[BEEF-vdW] monoclinic Sn3Ga7 (C2/m): V/N = 22.8 Å^3/atom
[HSE06] tetragonal PdNiLaAs2 (I-4m2), (110) plane strained biaxially by +1%: near-Fermi-level density of states (DOS, window half-width ≈ 0.2 eV) = 0.274 states/eV per atom, strain energy per atom = 1.934 meV/atom, mean in-plane normal stress in the tension-positive convention = 1.563 GPa
[PBEsol] orthorhombic MgCa2Te3 (Immm): average electronic part of the relative permittivity = 7.475, long-wavelength index of refraction (isotropic average) = 2.734
[r2SCAN] rhombohedral WNi3TiHf (R3m): V/N = 14.1 Å^3/atom
[r2SCAN+rVV10] D019 Ir3W (remark: doubtful: it includes the strain energy of another functional's geometry): formation energy = -0.36 eV atom⁻¹
[r2SCAN0] trigonal BiTeF (P3m1), uniaxial [11-20] strain of -0.8%: calculated band gap = 2.54 eV
[r2SCAN] tetragonal HgBa2P2 (I4/mmm): formation energy = -0.99 eV atom⁻¹
[HSE06] Mg4PdCu (I422) (remark: without LO-TO splitting): highest Γ-point phonon frequency = 259 1/cm
[r2SCAN] wurtzite CdO, relaxed from Cmc2_1: density ρ = 6.473 g/cc, average nearest-neighbor distance ⟨dNN⟩ = 2.200 Å, cell parameter a = 3.665 Å, unit-cell edge length c = 5.663 Å, smallest separation between any cadmium atom and another atom = 2.200 Å [observed: CdO (Fm-3m): density 8.15 g/cm³ (293 K, crystalline)]
[mBEEF] monoclinic Ti2ZrHfSi4 (Pm): formation energy = -0.76 eV atom⁻¹
[PBEsol] A15 SnMo3: bulk resistivity at room temperature = 17.3 micro-ohm cm
[PET-OMat-S (machine-learned potential)] Hg3CdSe2Te2 (Pmm2): V/N = 33.7 Å^3/atom